Calculated properties

When a V$_{\mathrm{N}}^{×}$ center (next to 5 Ti and 1 Zr) in ZrTi$_{2}$N$_{3}$ (space group I4/mmm) (30-atom supercell, referenced to the pure elements) is calculated with PET-OMAD-S (machine-learned potential), the formation enthalpy is 2.86 eV. We ran PBE+D3(BJ) on MoReS$_{4}$ (space group C2/m) and found that its mean atomic volume is 17.0 Å³/atom. When C49-TiSi$_{2}$(001) (3.6 Å thick film) is calculated with r2SCAN meta-GGA, the density of electronic states g(E) within roughly 0.2 eV on either side of the Fermi level is 0.629 states/eV per atom. We ran DFT-LDA on anti-Ruddlesden-Popper Ca4Sb2O (space group I4/mmm) and found that its electron effective mass m* is 0.18 m_0. When a 2D sheet of ordered In$_{0.5}$Ga$_{0.5}$Se$_{0.5}$Te$_{0.5}$ (space group P3m1) (N = 3 layers) is calculated with PBE+D3(BJ) (remark: doubtful), the ionization potential (IP) is 4.91 eV. When a neutral Ir vacancy in LaIrSi3 (space group I4mm) (45-atom cell, from the pure elements) is calculated with optB86b-vdW (remark: doubtful: it includes the strain energy of another functional's geometry), the formation enthalpy is 3.65 eV. We ran DFT (PBEsol) on a Ga$_{\mathrm{Sn}}$ center in InSnO$_{3}$Br (space group Pmmm) (sublattice concentration 1/4) and found that its density of electronic states g(E) within roughly 0.4 eV on either side of the Fermi level is 0.277 states/eV per atom. We ran DFT (PBE) on a Ti$_{\mathrm{Re}}$ center in ReFe$_{3}$ (space group P6$_{3}$/mmc) (25% Ti doping) and found that its unit-cell parameter a is 5.082 Å, its unit cell dimension c is 4.088 Å, its mean dopant-site bond length (CN = 12) is 2.561 Å and its relative change in mean atomic volume is 0.941 %. When ordered Hf$_{0.5}$Zr$_{0.5}$O$_{2}$ (space group Pc) is calculated with HSE06@PBE, the calculated largest energy gap near the Fermi level is 5.972 eV and the calculated energy separation between the highest filled and lowest empty states is 5.972 eV. We ran DFT-LDA on RuWN$_{2}$(11$\bar{2}$0) (space group P3m1) (5.6 Å thick film) and found that its mean NN distance is 1.954 Å, its extent of the slab's atomic coordinates along the surface normal is 4.305 Å and its minimum interatomic distance is 1.912 Å. When a 2D sheet of ordered GeSe$_{0.75}$Te$_{0.25}$ is calculated with DFT (PBEsol) (remark: doubtful: the k-mesh, or the interpolation on it, may be too coarse), the unit-cell parameter a is 8.002 Å, the b is 8.245 Å and the thickness between the outermost atoms is 2.899 Å. When a 2D sheet of berndtite (SnS$_{2}$) (space group P$\bar{3}$m1) (N = 2 layers) is calculated with DFT-LDA, the ionization potential (IP) is 6.89 eV. Experimentally, SnS2 (P-3m1) has an ionisation energy of 6.44 eV (single crystal, 300 K, slight surface contamination, possible band bending, XPS).